| crystal | symmetry | functional | calculated lowest direct bandgap [eV] |
|---|---|---|---|
| Sn2BiNaO6 | R3 | HSE06 | 4.206 |